Calculated properties

* [MoO3(C9H6NO)(OH)]2- in aqueous media, distorted octahedral, singlet, ligand bound by 1 phenolic O and 1 ring N; ligand, in any protonation state: 8-hydroxyquinolinate: B3LYP-D4/C-PCM with no outer waters highest harmonic wavenumber 3821 cm-1
* free pair of neutral manganese and tin atoms, lowest electronic state found, head-on collision, vs. center-of-mass energy: scalar-relativistic MP2 (remark: not checked against measurements) distance of closest approach (at 1 eV) 2.092 Å, distance of closest approach (at 3 eV) 1.936 Å, distance of closest approach (at 10 eV) 1.683 Å, distance of closest approach (at 30 eV) 1.412 Å
* substitutional zinc on an tantalum site in a-TaN, mean across local environments, one per site: RPBE on r2SCAN geometries (remark: not checked against measurements; a learned potential made the glass; only 1 site gave a value; sites were chosen for an easy hop of the host's atom) barrier to hop into a neighbouring Ta vacancy 0.02 eV
* CHC/Cu(111), lateral cell area: 0.9 nm²: r2SCAN+rVV10//rev-vdW-DF2 mean formation energy per adsorbate (13.3 per nm², against CH4(g) and H2(g)) 5.27 eV
* amorphous Al2SiO5 with one added La atom, E_F at midgap: HSE06 on r2SCAN geometries (remark: not checked against measurements; a learned potential made the glass) most stable charge state 3 e
* aqueous [Au(C2H8NO)(OH)(H2O)2]³⁺, square planar, singlet, ligand bound by 1 amine N, protonated at alcohol O ×2; ligand, in any protonation state: ethanolamine: B3LYP-D4/C-PCM with no outer waters (remark: a structure keeps a stray imaginary mode) bond length from Au to the ligand's amine N 2.031 Å, bond length from Au to hydroxide 1.975 Å, shortest bond length from Au to water 2.050 Å, longest bond length from Au to water 2.060 Å
* hafnium-alloyed rutile TiO2 containing 3 Hf in place of Ti per 8 formula units, one quasi-random cell, stress-free, space group Imm2: DD-PBE0 on r2SCAN+rVV10 geometries (remark: not checked against measurements) calculated band gap 3.80 eV
* Mg/Mo co-substituted AlN in the layered hexagonal phase, kept flat, with cation-site fractions of 12.5% and 4.17%, respectively, zero stress, one Al40Mg6Mo2N48 special quasirandom structure (SQS): PBEsol (remark: the same calculation in HSE06 missed its lab check) calculated band gap (counting any defect levels) 0.49 eV
* gaseous As(OH)2, name: dihydroxoarsenic: binary-encounter-Bethe (BEB) theory on Hartree-Fock orbitals with an ωB97M-V threshold (remark: not checked against measurements) peak total electron-impact ionization cross section 6.95 Å², electron energy at the peak of the ionization cross section 80 eV
* cubic AlNi (No. 221), unsupported nanowire of diameter 1.46 nm with its axis along [110], made, 58 atoms/cell, cell formula Al29Ni29, 300 K, I ∥ wire axis: r²SCAN (remark: not checked against measurements; a slightly lower magnetic state may exist) ballistic conductance 12.9 G₀, ballistic conductance per cross-sectional area 0.597 ×10¹⁵ S/m², ratio to the bulk's ballistic conductance per area 0.581, ratio to the bulk's conductivity (at the same constant relaxation time) 0.348
* host In-O bond close to the interface of an amorphous SiO2 film on amorphous InGaZnO4, 1.8 Å into the amorphous InGaZnO4 from interface 1, total charge 0, reaction: In-O + H2 → In-H + H-O: r²SCAN (remark: one path at one site in one model; not checked against measurements) forward barrier 0.26 eV, reverse barrier 0.06 eV, reaction energy (final less initial state) 0.20 eV
* a-InGaZnO4 model prepared by cooling at 270 K/ps, 24 In atoms, quenched, defect-free, sample ID 1: r²SCAN (remark: not checked against measurements; a learned potential made the glass) mean initial-state In 1s binding-energy shift (of the 11 bonded to 5 O, relative to the mean of all) -0.02 eV, mean initial-state In 1s binding-energy shift (of the 12 bonded to 6 O, relative to the mean of all) 0.00 eV
* C_O defect in a free-standing SnO monolayer: rev-vdW-DF2 (remark: such values missed their lab check) transition level above valence band (0/-1) 1.44 eV, transition level below conduction band (0/-1) 1.61 eV, transition level relative to the vacuum level (0/-1) -4.15 eV, transition level above valence band (-1/-2) 2.58 eV, transition level below conduction band (-1/-2) 0.47 eV, transition level relative to the vacuum level (-1/-2) -3.00 eV
* tetragonal Zn11Sr (No. 141), after r2SCAN structural relaxation: r2SCAN + Boltzmann transport with a constant relaxation time (remark: this method missed its lab check on Hall coefficients for a constant mean free path; the mean Hall coefficient's sign depends on the scattering that is assumed) ordinary weak-field Hall coefficient at 295 K (negative if electron-like) (field along a) -1.43 ×10⁻¹⁰ m³/C, ordinary weak-field Hall coefficient at 295 K (negative if electron-like) (field along c) -0.718 ×10⁻¹⁰ m³/C, ordinary weak-field Hall coefficient at 295 K (negative if electron-like) (averaged over directions) -1.19 ×10⁻¹⁰ m³/C
* wurtzite AlN with O on 6.25% of the anion sites and compensating vacancies on 2.08% of the cation sites, (0001) film at -3% biaxial strain, Al47N45O3 cell, single domain: PBEsol (remark: the same calculation in r2SCAN+rVV10 missed its lab check) piezoelectric constant d33,f of a clamped film (along its normal) 2.50 pm/V
* amorphous In-Ga-Zn oxide (In:Ga:Zn = 10:1:1), O atom (neighbours In at 2.16 Å (which has 6 O), In at 2.19 Å (5 O), In at 2.21 Å (5 O), In at 2.41 Å (6 O); 1.77 Å from the defect) at an O vacancy (charge +2; the missing O was bonded to 3 In; nearest metals In at 1.7 Å, In at 2.3 Å, In at 2.4 Å, In at 3.1 Å and In at 3.3 Å): r2SCAN with half a core hole (remark: such values missed their lab check; a learned potential made the glass; includes a lasting rearrangement of the glass) shift of the onset of the O K-edge absorption (relative to the same atom without the defect) 0.24 eV, shift of the centroid of the O K-edge absorption (relative to the same atom without the defect) -0.11 eV
* bare Ru(0001), reaction Ta(NMe2)5 → Ta(NMe2)4* + NMe2* (Ta(NMe2)5 = pentakis(dimethylamido)tantalum) at a full inhibitor layer of aniline (bound by aniline → C6H6N* + ½ H2; 1.9 per nm²), less one molecule per cell,, 1.57 nm² cell, gas at 10 Pa: transition-state theory on optB88-vdW//r2SCAN+rVV10 (remark: not checked against measurements; an unconfirmed saddle; with estimated vibrations) log10 of the rate constant of the reaction from the adsorbed state in s⁻¹ (250 °C) -0.4
* the reaction CH3CH* → CH2CH* + H* on Rh(211): RPBE//rev-vdW-DF2 activation barrier from the adsorbed reactant 0.46 eV
* amorphous In-Ga-Zn oxide (In:Ga:Zn = 3:1:2), H atom (of a hydroxyl; nearest O at 1.007 and 1.53 Å; its O has Zn at 2.01 Å (which has 5 O), Zn at 2.04 Å (4 O), Zn at 2.08 Å (5 O)) at interstitial H (charge +1; as a hydroxyl; nearest metals Zn at 2.3 Å, Zn at 2.3 Å, Zn at 2.5 Å, In at 2.6 Å and In at 2.7 Å): HSE06 on r2SCAN geometries (remark: such values missed their lab check, which had only other elements; a learned potential made the glass) quadrupole coupling C_Q of ²H 0.171 MHz, field-gradient asymmetry η 0.06
* β-Si3N4 (P63/m), interstitial N, net spin 1 μB at charge 0 and 0 μB at charge -1, in a metastable form at charge 0: r²SCAN (remark: this method missed its lab check) transition level above valence band (0/-1) 1.20 eV, transition level below conduction band (0/-1) 3.79 eV
* Cd-doped m-HfO2 (P21/c), 6.25 cat% Cd, with 3.12% compensating O vacancies, zero stress, one Hf30Cd2O62 special quasirandom structure (SQS): r2SCAN+rVV10 mean Bader charge of Cd 1.33 e, mean Bader charge of Hf 2.72 e, mean Bader charge of O -1.36 e
* interstitial H near the interface of SiO2 on the polar faces of 4H-SiC (model 3), 5.0 Å into the 4H-SiC from interface 1, the Si face, (0001), of 4H-SiC against SiO2, bonded to 1 C + 1 Si at charge +1, bonded to 4 Si at charge -1: HSE06 (remark: one site in one model) net spin moment (charge state 0) 1 μB, intrinsic atomic orbital (IAO) charge of the H atom (charge state 0) 0.01 e, largest Hirshfeld spin of one atom, on H (charge state 0) 0.28 μB
* amorphous In-Ga-Zn oxide (In:Ga:Zn = 5:1:6), O atom (bonded to 2 In and 1 Zn at 1.91 to 2.09 Å), defect-free, quenched sample 4: r²SCAN (remark: such values missed their lab check; a learned potential made the glass) quadrupole coupling C_Q of ¹⁷O 5.18 MHz, field-gradient asymmetry η 0.69
* amorphous In-Ga-Zn oxide (In:Ga:Zn = 3:1:1), Zn atom (bonded to 4 O; 3.71 Å from the defect) at an O vacancy holding one H (charge -1; as H on metal; the missing O was bonded to 3 In and 1 Ga; nearest metals Ga at 1.7 Å, In at 2.4 Å, In at 2.6 Å, In at 2.9 Å and In at 3.4 Å): r²SCAN (remark: such values missed their lab check; a learned potential made the glass; it may ionize in a larger cell; metals trap two of the electrons, and in HSE06 such forms are almost never as stable as charge +1; includes a lasting rearrangement of the glass) quadrupole coupling C_Q of ⁶⁷Zn -26.7 MHz, field-gradient asymmetry η 0.60